When BN* → B* + N* on Mo(321) is calculated with optB88-vdW//rev-vdW-DF2 (remark: not checked against measurements), the reaction energy (each species adsorbed separately) is 0.66 eV.
We ran rev-vdW-DF2 on the reaction Si3H8* → SiH3SiHSiH3* + H* on Si-terminated CoSi2(111) precovered with 16.1 Si per nm² (1.12 nm² cell) (remark: not checked against measurements) and found that its reaction energy (each species adsorbed separately) is -0.98 eV.